Simulation summary

## ruthenium aluminide [Pm$\bar{3}$m], Ru excess of 0.2 at.%
RPBE + dilute-defect thermodynamics results
remark: the same calculation in r2SCAN missed its lab check on diffusion in compounds; a lower path may exist; uses lower magnetic states in which it wasn't relaxed
total effective activation energy for diffusion by vacancy pairs (divacancies) at 300 °C, formation plus migration: 5.59 eV
apparent activation energy for interstitial-mediated diffusion at 300 °C, Al interstitial, formation plus migration: 5.93 eV

## Al3V [I4/mmm], 0.2 at.% excess Al, D022 structure
RPBE + dilute-defect thermodynamics results
remark: the same calculation in r2SCAN missed its lab check on diffusion in compounds; a lower path may exist; uses lower magnetic states in which it wasn't relaxed
effective activation energy for divacancy-mediated diffusion along the c axis at 300 °C (formation + migration): 4.42 eV